Simulation summary

At the optB88-vdW level, Cs$_{3}$NaMoWO$_{8}$ (P3m1, No. 156) shows a calculated band gap of 4.6 eV.